Calculated properties

Task: estimate the RPBE//r2SCAN+rVV10 result for the etch step (*Si)(*SiH)2SiCl + HF(g) → (*Si)(*SiH)SiClF + *SiH2 (HF breaking the Si-Si chain bond) on H-terminated Si(110) (one H per surface Si atom) (cell area 1.25 nm²) (remark: r2SCAN+rVV10 missed its lab check on barriers).
Answer: activation barrier (from the adsorbed state) 2.30 eV, transition-state energy (relative to the separated reactants) 2.22 eV and reverse barrier 1.43 eV

Task: estimate the PBEsol result for CdTe (space group F-43m) (in compression along [111], other stresses relaxed).
Answer: true compressive stress (at 23% compressive strain) 7.99 GPa and true compressive stress (at 24% compressive strain) 8.14 GPa

Q: What does detailed balance with unit sticking on rev-vdW-DF2 give for adsorbed N2H4 on Rh(100) (remark: this method missed its lab check on binding energies)?
A: The log10 of the desorption rate constant in s⁻¹ (200 °C) is 0.0, the log10 of the desorption rate constant in s⁻¹ (300 °C) is 3.0 and the log10 of the desorption rate constant in s⁻¹ (400 °C) is 5.0.

Task: estimate the PBEsol result for the band of the Si-O stretch of OH bonded to Si (the lower in wavenumber of 2 such; one mode per cell) at the reacting site before the step O-H* + O-Si(nPr)Cl2* → (O)2Si(nPr)Cl* + HCl (earlier: Si(nPr)Cl3 binds at O-H and loses Cl as HCl) on a-SiO2 (4.1 OH/nm²) (1.5 nm² surface cell) (remark: one small patch, and a learned potential made the glass).
Answer: mean length of the stretching bonds 1.642 Å

Q: What does r2SCAN ΔSCF give for a complex of a Hf atom occupying a Si lattice site and a Hf atom occupying a Si lattice site in β-silicon nitride (charge -2, atom: Hf with 5 N at 1.99 to 2.75 Å, part of the defect) (remark: such values missed their lab check, which had only other elements; the frozen core may make Hf's shifts 10 to 20% too large)?
A: The core-level Hf 4f binding-energy shift (relative to Hf on Si's site at charge 0) is -1.90 eV, the initial-state part of the Hf 4f shift (relative to Hf on Si's site at charge 0) is -1.66 eV and the final-state (screening) part of the Hf 4f shift (relative to Hf on Si's site at charge 0) is -0.24 eV.

Task: estimate the optB86b-vdW on r2SCAN geometries result for dissolved Li in Ta2C (space group P-3m1) (rich limits set by the pure elements or spontaneous vacancies, ignoring other compounds) (remark: the same calculation in r2SCAN missed its lab check).
Answer: equilibrium activation energy of diffusion by Ta vacancies, from its most stable site (Ta-rich) 7.95 eV and equilibrium activation energy of diffusion by Ta vacancies, from its most stable site (C-rich) 6.96 eV

Q: What does HISS give for a Mo atom occupying a Sn lattice site in rutile tin dioxide (space group P42/mnm, tetragonal) (μ_tot(q = +1) = 1 μB, μ_tot(q = 0) = 2 μB) (remark: such values missed their lab check)?
A: The relaxation energy (charge +1, from the geometry of charge 0) is 0.96 eV, the Huang Rhys factor (charge +1, from the geometry of charge 0) is 14, the effective phonon energy (charge +1, along the +1/0 configuration coordinate) is 67 meV, the relaxation energy (charge 0, from the geometry of charge +1) is 0.94 eV, the Huang Rhys factor (charge 0, from the geometry of charge +1) is 14 and the effective phonon energy (charge 0, along the +1/0 configuration coordinate) is 64 meV.

Task: estimate the PBEsol ΔSCF on HSE06 geometries result for an O atom (bonded to 1 H at 0.99 Å and 2 Hf at 2.19 Å; bonded to the added H; 6.0 Å into the amorphous HfO2 from the other interface) at interstitial H (charge +1; 5.8 Å into the amorphous HfO2 from the interface) in a stack of a-HfO2 on a-SiO2 (remark: atoms' shifts narrowly missed their lab check; one small model of the interface).
Answer: core-level O 1s binding-energy shift (relative to the same atom without the defect) 1.17 eV, initial-state part of the O 1s shift (relative to the same atom without the defect) 0.59 eV and final-state (screening) part of the O 1s shift (relative to the same atom without the defect) 0.58 eV

Q: What does HSE06 ΔSCF on r2SCAN+rVV10 geometries give for an O atom (in C9H21O3Ti; bonded to C and Ti) of the adsorbed product of the step Ti(OiPr)4 → Ti(OiPr)3* + OiPr* on bare monoclinic-phase HfO2 (-111) substrate (at a coverage of 0.76/nm²) (remark: not checked against measurements; the product may have lower forms)?
A: The core-level O 1s binding-energy shift (relative to O bonded to C and Ti in gaseous Ti(OiPr)4) is 0.35 eV.

Q: What does RPBE on r2SCAN geometries give for a W atom occupying an Ir lattice site in iridium monosilicide (IrSi) (space group Pnma, orthorhombic) (remark: not checked against measurements)?
A: The solution energy (against bulk W and bulk Ir) is 1.66 eV.

Q: What does HSE06 give for Ge on Al's site next to Sc on Al's site in wurtzite AlN (space group P63mc) (charge 0, spin 1/2, about C1 symmetry, nucleus: Al with 4 N at 1.88 to 1.90 Å, 5.23 Å from the atom with the most spin) (remark: this charge is never the stable one; rough, as it's sensitive to the k-mesh; the isotropic part lacks core polarization)?
A: The principal ²⁷Al hyperfine value (smallest in size) is 16.6 MHz, the principal ²⁷Al hyperfine value (middle in size) is 16.6 MHz and the principal ²⁷Al hyperfine value (largest in size) is 18.6 MHz.

Task: estimate the r2SCAN on rescaled PBEsol geometries result for an unsupported (0001) film with a thickness of 0.79 nm, made of cobalt (Co) (space group P63/mmc, hexagonal) (slab of 4 atomic layers, ordered O adlayer (9.6 atoms/nm²) on the top surface, 300 K, transport along [11-20]) (remark: not checked against measurements; for the clean film: a lower magnetic state may have been missed).
Answer: ratio to the clean film's ballistic conductance (along the same crystal direction) 0.744

Task: estimate the CCSD(T)//ωB97X-D3(BJ) result for the gas-phase dissociative ionization e⁻ + SiCpF3 → SiCpF2⁺ (rearranged) + F + 2 e⁻ (remark: not checked against measurements).
Answer: thermochemical threshold energy at 0 K 13.73 eV

Q: What does PBEsol ΔSCF on r2SCAN geometries give for a complex of a P-on-In antisite defect and a P-on-In antisite defect in indium phosphide (InP) (charge 0, atom: P with 3 In at 2.52 to 2.53 Å, 2.2 Å from the defect) (remark: such values missed their lab check, which had only other elements; one k-point can split like atoms by about 0.3 eV)?
A: The core-level P 2p binding-energy shift (relative to the perfect crystal) is -0.52 eV.

Q: What does optB88-vdW//rev-vdW-DF2 give for the reaction Al(CH3CH(CH2)CH3)3* → Al(CH3CH(CH2)CH3)2* + CH3CH(CH2)CH3* on Al-terminated RuAl(100) precovered with 2.5 (Cp) per nm² (supercell area of 1.61 nm²) (remark: the same calculation in rev-vdW-DF2 missed its lab check on clean surfaces' barriers)?
A: The activation barrier from the adsorbed reactant is 0.75 eV and the energy of the transition state relative to the gas-phase reactant is -0.48 eV.

Task: estimate the r2SCAN+rVV10 result for a free-standing (001) slab of monoclinic (P21/c) ZrO2 with 6 cation layers (p(2×1), clean surfaces, 1 substitutional Nb at Zr sites with 1 N at O sites per 54 Å² cell, dopants in the middle of the film) (remark: not checked against measurements; the k-mesh can miss a band edge).
Answer: ionisation energy (face with the higher vacuum level) 8.10 eV, ionisation energy (face with the lower vacuum level) 7.93 eV, electron affinity (face with the higher vacuum level) 4.42 eV, electron affinity (face with the lower vacuum level) 4.25 eV and calculated band gap (counting any surface states) 3.68 eV

Q: What does HSE06//r2SCAN+rVV10 give for SrTiO3(001) (tetragonal, TiO2-terminated), bare before adsorption of 5.0 HBr per nm² (1.21 nm² supercell) (remark: a rebuilt layer, which a real surface needn't reach)?
A: The shift of the vacuum level from the unmodified surface (against the potential deep in the slab) is 1.41 eV.

Q: What does ωB97X-D3(BJ) give for the gas-phase formation of Mo(NH2NH)I3 and HI from MoI4 and N2H4 by protonolysis?
A: The Mo-I distance (reacting bond in the first reactant) is 2.53 Å, the Mo-I Mayer bond order (reacting bond in the first reactant) is 1.28, the Hirshfeld charge on the Mo in the first reactant is 0.34 e, the H-N distance (reacting bond in the second reactant) is 1.02 Å and the H-N Mayer bond order (reacting bond in the second reactant) is 0.99.

Task: estimate the r2SCAN+rVV10 result for the etch step *AsH + HF(g) → F (on 1 In) + *AsH-H (HF splitting its H-F bond; once the site has reacted with 1 HF) on clean InAs(110) surface (cell area 1.57 nm²) (remark: the saddle covers only a later part of the step).
Answer: change in the cell's outward dipole (at the transition state, from the surface before the step) 0.02 e Å

Q: What does LAK with a full core hole on r2SCAN geometries give for an O atom (neighbours Ga at 1.88 Å (which has 5 O), Zn at 1.91 Å (4 O), Zn at 1.98 Å (5 O), Zn at 2.34 Å (5 O)) in amorphous Ga-Zn oxide (Ga:Zn = 1:1) (defect-free, quenched sample 4, 1 eV broadening, energy scale calibrated to ZnO's measured peak) (remark: not checked against measurements; a learned potential made the glass)?
A: The peak cross-section of the O K-edge absorption (1st of 2 peaks) is 1.07 Mb and the peak cross-section of the O K-edge absorption (2nd of 2 peaks) is 0.85 Mb.

Q: What does HSE06 on r2SCAN geometries give for a Zn atom (bonded to 4 O; 3.39 Å from the defect) at an O vacancy holding one H (charge +1; as H on metal; the missing O was bonded to 3 In; nearest metals In at 1.9 Å, In at 2.0 Å, In at 2.1 Å, Zn at 3.5 Å and In at 3.5 Å) in amorphous In-Zn-O with In:Zn = 5:1 (remark: such values missed their lab check; a learned potential made the glass)?
A: The quadrupole coupling C_Q of ⁶⁷Zn is -25.4 MHz.

Task: estimate the G0W0@ωB97X-D3(BJ)//ωB97X-D3(BJ) result for gaseous SiCl2(NiPr2) (name: dichloro(diisopropylamido)silicon) (remark: not checked against measurements).
Answer: binding energy of occupied level 13 (counted from the highest, with levels of like energy grouped) 13.6 eV, binding energy of occupied level 14 (counted from the highest, with levels of like energy grouped) 13.9 eV, binding energy of occupied level 15 (counted from the highest, with levels of like energy grouped) 14.0 eV, binding energy of occupied level 16 (counted from the highest, with levels of like energy grouped) 14.5 eV, binding energy of occupied level 17 (counted from the highest, with levels of like energy grouped) 14.8 eV and binding energy of occupied level 18 (counted from the highest, with levels of like energy grouped) 15.2 eV

Q: What does r²SCAN give for an O atom (bonded to 4 In; 3.90 Å from the defect) at an O vacancy holding one H (charge -1; as H on metal; the missing O was bonded to 3 In and 1 Zn; nearest metals In at 2.1 Å, In at 2.1 Å, In at 2.4 Å, Zn at 2.4 Å and Zn at 3.0 Å) in InGaZnO4 in the amorphous phase (remark: such values missed their lab check; a learned potential made the glass; it may ionize in a larger cell; metals trap two of the electrons, and in HSE06 such forms are almost never as stable as charge +1)?
A: The quadrupole coupling C_Q of ¹⁷O is 3.14 MHz and the field-gradient asymmetry η is 0.72.

Task: estimate the PBEsol result for polar orthorhombic (Pca21) Hf0.5Zr0.5O2 with Al on 6.25% of the cation sites and Cl on 3.12% of the anion sites (mechanically free, single Hf15Zr15Al2O62Cl2 SQS, monodomain, long axis as 1, polarization as 3, sign of P taken from the fluorite reference) (remark: not checked against measurements).
Answer: piezoelectric constant d33,f of a clamped film (along c) -5.27 pm/V

Task: estimate the B3LYP-D4/C-PCM with no outer waters result for the aqueous species Hf(C6H5O3)(OH)(H2O)4²⁺ (pentagonal bipyramidal, singlet, ligand bound by 1 carbonyl O and 1 phenolic O; ligand, in any protonation state: maltolate).
Answer: O-H bond length of the most positive H 0.972 Å, zero-point energy 557.2 kJ/mol and coordination number of Hf 7

Q: What does r²SCAN give for Ge_i in amorphous La2O3 (q = +2, ensemble mean over amorphous models, lowest-energy site in each) (remark: a learned potential made the glass)?
A: The Bader charge of Ge is 1.19 e and the net spin moment is 0.0 μB.

Task: estimate the r2SCAN on HSE06 geometries result for a complex of a Mg atom occupying a Zr lattice site and a Cl atom occupying an O lattice site in m-zirconia (charge -2, spin 1/2, on the O site with 3 Zr at a mean 2.09 Å, about C1 symmetry, nucleus: Zr with 6 O at 2.12 to 2.29 Å and 1 Cl at 2.48 Å, with the most spin).
Answer: net spin on the atom (in its Voronoi cell) 0.323 electrons

Task: estimate the HISS result for a C atom occupying an O lattice site in hexagonal lanthanum oxide (space group P-3m1, trigonal) (μ_tot(q = +2) = 2 μB, μ_tot(q = +1) = 1 μB) (remark: one charge is never the lowest (negative U); the host also self-traps holes; such values missed their lab check).
Answer: vertical emission energy if radiative (hole capture at charge +1) 2.53 eV and vertical photoionization energy (hole release from charge +2) 4.72 eV

Task: estimate the rev-vdW-DF2 result for Sc substituting for one Al atom in the outermost atomic layer of Al-terminated NiAl(100).
Answer: height of Sc above the clean surface's top atoms 0.48 Å, displacement of Sc from the lattice site 0.48 Å, distance from Sc to the nearest Ni 2.70 Å, distance from Sc to the nearest Al 2.98 Å, Bader charge of Sc 1.32 e and largest displacement of a host atom 0.08 Å

Task: estimate the transition-state theory with Eckart tunneling on PW6B95-D3(BJ)//ωB97X-D3(BJ) result for the gas-phase oxidative addition Rh(EtCp) + HF → RhH(EtCp)F (remark: the same calculation in ωB97M-V missed its lab check on rates; needs a change of spin, so may be far slower; another path, which needs no crossing of spins, may set the rate; may be far slower at low pressure).
Answer: log10 of the rate constant in cm³ molecule⁻¹ s⁻¹ (100 °C, singlet path, high-pressure limit) -16.3, log10 of the rate constant in cm³ molecule⁻¹ s⁻¹ (200 °C, singlet path, high-pressure limit) -15.7, log10 of the rate constant in cm³ molecule⁻¹ s⁻¹ (300 °C, singlet path, high-pressure limit) -15.4 and log10 of the rate constant in cm³ molecule⁻¹ s⁻¹ (400 °C, singlet path, high-pressure limit) -15.1

Q: What does r²SCAN give for a pair of substitutional molybdenum (replacing ruthenium) and interstitial nitrogen atoms in ruthenium (Ru) (space group P63/mmc, hexagonal) (96 atoms in the defect-free supercell) (remark: not checked against measurements)?
A: The binding energy (of the most stable configuration found, positive if they attract) is 0.423 eV.

Task: estimate the HSE06 result for a complex of a Zn atom occupying an Al lattice site and a Zn atom occupying an Al lattice site in α-alumina (space group R-3c, rhombohedral) (charge 0, spin 1, about Ci symmetry, nucleus: O with 3 Al at 1.83 to 1.94 Å and 1 Zn at 1.93 Å, 2.82 Å from the atom with the most spin, mean of 2 alike) (remark: HSE06, which gave the structure, may spread the hole too far).
Answer: principal ¹⁷O hyperfine value (smallest in size) 1.08 MHz, principal ¹⁷O hyperfine value (middle in size) 1.45 MHz, principal ¹⁷O hyperfine value (largest in size) -17.9 MHz and core-polarization part of the isotropic ¹⁷O hyperfine coupling 5.31 MHz